DFT results

1. amorphous gallium zinc oxide with an atomic Ga:Zn ratio of 1:2, O atom (neighbours Ga at 1.84 Å (which has 4 O), Zn at 1.89 Å (4 O), Zn at 1.94 Å (4 O)), quenched structure 5, no defects, broadening of 1 eV, energy axis shifted so the ZnO peak matches experiment: LAK with a full core hole on r2SCAN geometries (remark: such values missed their lab check; a learned potential made the glass) O K-edge absorption onset at a cross section of 0.25 Mb 532.16 eV, O K-edge XAS centroid (528–548 eV) 538.44 eV, photon energy of the 1st of 3 absorption maxima at the oxygen K edge 534.4 eV, O K-edge absorption peak energy (2nd of 3 peaks) 536.2 eV, O K-edge absorption peak energy (3rd of 3 peaks) 542.6 eV
2. bare GaAs(110), etch step *Ga + *AsH2 + HCl(g) → *Ga-Cl + AsH3(g) (HCl turning AsH2 into AsH3; once the site has reacted with 2 HCl), 1.35 nm² cell: r2SCAN+rVV10 (remark: not checked against measurements; a lower path may exist) forward barrier from the adsorbed state 0.74 eV, ΔE_TS vs. isolated reactants 0.21 eV, energy barrier for the back reaction from the adsorbed product complex 0.41 eV
3. InGaZnO4 in a low-density amorphous state at 4.75 g/cm³, hydroxyl's O at interstitial H (charge +1): LAK with a full core hole on r2SCAN geometries (remark: such values missed their lab check; a learned potential made the glass; some sites aren't minima in HSE06; some sites include a lasting rearrangement of the glass) E_onset(defect) − E_onset(defect-free) for the O K edge of the same atom, averaged over 33 sites 1.97 eV, O K-edge absorption onset shift relative to the same atom without the defect, minimum over 33 sites 0.97 eV, ΔE_onset (O K-edge XAS, same atom with defect minus without, max over 33 sites) 2.63 eV, 1σ width of the distribution of O K-edge absorption onset shifts over 33 sites 0.42 eV, O K-edge XAS onset shift vs. the same atom without the defect (mean of the 4 sites with 1 Ga and 1 Zn nearest neighbors) 1.70 eV, O K-edge XAS onset shift versus the same atom in the defect-free cell, averaged over 4 sites with 2 In neighbours 1.89 eV
4. amorphous GeS2, one HCl molecule, at one cell's bottleneck, centred 2.37 Å from the nearest atom of the undisturbed glass, closest contact H to S 2.01 Å, at the transition state: r2SCAN+rVV10 (remark: a learned potential made the glass; for the intact gas, which may also react with the glass) highest harmonic eigenfrequency of the guest with the glass immobilised 2250 cm-1, 2nd highest guest harmonic frequency in the frozen-host approximation 560 cm-1, rigid-host harmonic frequency ω of guest mode 3 (in descending order of frequency) 510 cm-1, harmonic wavenumber ν̃ of the 4th highest guest mode in a rigid glass matrix 190 cm-1, harmonic wavenumber ν̃ of the 5th highest guest mode in a rigid glass matrix 110 cm-1